{"compound": "WC in the amorphous state", "system": "structure obtained by quenching the liquid", "method": "DFT-PBEsol", "remark": "some light atoms bonded to each other; a learned potential made the glass", "density [g/cm³]": 14.4, "volume change from the P-6m2 crystal with as many atoms (uncertain by 0.5 points or more) [%]": 9.6}
{"compound": "(-111)-oriented monoclinic HfO2 after surface hydroxylation (2.3 × 10¹⁴ terminal and 2.3 × 10¹⁴ bridging OH groups/cm²)", "system": "surface Hf atom (bonded to 7 O; 1.6 Å below the adsorbate-free surface's top heavy atom) beside intact adsorbed CO, 0.76 nm⁻² coverage", "method": "r²SCAN ΔSCF on r²SCAN+rVV10 geometries", "remark": "its lab check passed, but had no case like this; its calibration, in a metal, may not carry over; less sure for a transition metal in a compound", "core-level Hf 4f7/2 binding energy (from the vacuum level of the adsorbate-free surface, calibrated to one measured line) [eV]": 21.65}
{"compound": "gaseous CuO2⁻", "system": "anion of: copper dioxide", "method": "ωB97M-V//ωB97X-D3(BJ)", "ground-state spin multiplicity": 3}
{"compound": "the reaction CHCO* → CHC* + O* on Ir(111)", "method": "rev-vdW-DF2", "remark": "this method missed its lab check", "activation barrier from the adsorbed reactant [eV]": 1.98}
{"compound": "aqueous-phase Si–O bond scission in the SiO2 model cluster Si(OH)2F-OSi(OH)3 by H2O with the assistance of H2PO4⁻", "system": "3 additional explicit H₂O, etchant at 1 mol L⁻¹, associative reaction path", "method": "PBE0-D3(BJ)/SMD//B3LYP-D4", "remark": "this method missed its lab check", "Gibbs energy of the product complex relative to the separated reactants (25 °C) [kJ/mol]": -12.9}
{"compound": "gas-phase TS connecting the reactants Si(OCH3)3(CH2CH2CH3) and SiH3OH with the products Si(OCH3)2(OSiH3)(CH2CH2CH3) and CH3OH", "system": "singlet path; second reactant: a molecular model of a lone silanol, in its smallest model; surface modeled: silica", "method": "ωB97X-D3(BJ)", "H-O distance (forming bond) [Å]": 1.14, "H-O Mayer bond order (forming bond)": 0.56}
{"compound": "gas-phase electron–TiHCl collision process yielding the TiH⁺ fragment ion, a neutral Cl atom and 2 free electrons", "method": "CCSD(T)//ωB97X-D3(BJ)", "remark": "not checked against measurements", "thermochemical threshold energy at 0 K [eV]": 11.57}
{"compound": "amorphous 1:2:1 indium-gallium-zinc oxide", "system": "O atom (bonded to 3 In and 1 Zn; 2.78 Å from the defect) at interstitial H (charge -1; as a hydroxyl; nearest metals In at 2.5 Å, In at 2.6 Å, In at 2.6 Å, Ga at 2.9 Å and In at 3.0 Å)", "method": "HSE06 on r²SCAN geometries", "remark": "such values missed their lab check; a learned potential made the glass; it may ionize in a larger cell; metals trap two of the electrons, and in HSE06 such forms are almost never as stable as charge +1; includes a lasting rearrangement of the glass", "quadrupole coupling C_Q of ¹⁷O [MHz]": 2.23}
{"compound": "AlCl2* dissociation to AlCl* + Cl* at the (211) surface of rhodium", "method": "RPBE//rev-vdW-DF2", "remark": "this method puts whole depositions too far uphill", "reaction energy (each species adsorbed separately) [eV]": -0.59}
{"compound": "aqueous conversion of [Pb(C2H6O7P2)(H2O)3] (roughly square pyramidal, singlet, ligand bound by 2 phosphoryl O, protonated at alcohol O and phosphoryl O ×2) to [Pb(C2H6O7P2)(H2O)] (trigonal pyramidal, singlet, ligand bound by 2 phosphoryl O, protonated at alcohol O and phosphoryl O ×2)", "system": "balanced by liquid water; ligand, in any protonation state: 1-hydroxyethane-1,1-diphosphonate", "method": "r²SCAN-D4/SMD//B3LYP-D4 with no outer waters", "remark": "not checked against measurements", "standard Gibbs energy change at 25 °C [kJ/mol]": -3.2}
{"compound": "Ti(NH3)I(ads) on TiN(100) with N/Ti termination", "method": "RPBE//rev-vdW-DF2", "remark": "the same calculation in rev-vdW-DF2 missed its lab check", "formation energy (against Ti(s), HI(g), NH3(g) and H2(g)) [eV]": -0.93}
{"compound": "adsorbate-free anatase TiO2(101)", "system": "ordered monolayer of the thiol C10H5F17S (R-SH → RS* + H*, R = 1H,1H,2H,2H-perfluorodecyl, H* on a surface anion), coverage 2.58 molecules nm⁻², 1 per surface cell", "method": "BEEF-vdW on rev-vdW-DF2 geometries", "remark": "not checked against measurements; protons moved, so the layer isn't quite the equation's product", "reaction energy per molecule (from the uncoated surface and the gas, negative if favourable) [eV]": -1.44}
{"compound": "the gas-phase reaction SnH3(OEt) → SnH2 + EtOH", "method": "transition-state theory on CCSD(T)//PBE0-D3(BJ)", "remark": "not checked against measurements", "log10 of the high-pressure rate constant in s⁻¹ (200 °C)": -8.0, "log10 of the high-pressure rate constant in s⁻¹ (300 °C)": -4.2, "log10 of the high-pressure rate constant in s⁻¹ (400 °C)": -1.5}
{"compound": "amorphous 5:1:3 indium-gallium-zinc oxide", "system": "O atom (bonded to 3 In and 1 Zn; 2.91 Å from the defect) at interstitial H (charge +1; as a hydroxyl; nearest metals In at 2.5 Å, In at 2.5 Å, In at 3.0 Å, In at 3.0 Å and In at 3.0 Å)", "method": "HSE06 on r²SCAN geometries", "remark": "such values missed their lab check; a learned potential made the glass", "quadrupole coupling C_Q of ¹⁷O [MHz]": 2.89}
{"compound": "amorphous 2:1:1 indium-gallium-zinc oxide", "system": "O atom (bonded to 3 In and 1 Zn; 3.24 Å from the defect) at an O vacancy holding one H (charge +1; as H on metal; the missing O was bonded to 3 In and 1 Zn; nearest metals In at 1.9 Å, In at 2.5 Å, Zn at 2.6 Å, In at 2.7 Å and In at 3.3 Å)", "method": "DFT (r2SCAN)", "remark": "such values missed their lab check; a learned potential made the glass; includes a lasting rearrangement of the glass", "quadrupole coupling C_Q of ¹⁷O [MHz]": 2.40, "field-gradient asymmetry η": 0.37}
{"compound": "amorphous Si3N4 with surface densities of 4.3 NH2 and 4.3 NH per nm²", "system": "tricarbonyl(trimethylenemethane)ruthenium adsorbed on a full inhibitor layer of dichlorodimethylsilane (bound by SiMe2Cl2 + H* → SiC2H6Cl* + HCl; 2.6 per nm²), less one molecule per cell,, 1.16 nm² periodic slab model", "method": "transition-state theory on rev-vdW-DF2//r²SCAN+rVV10", "remark": "not checked against measurements; one patch of a glass that a learned potential made; the slab has a lower form; with estimated vibrations", "log10 of the rate constant of molecular desorption in s⁻¹ (150 °C)": 12.7}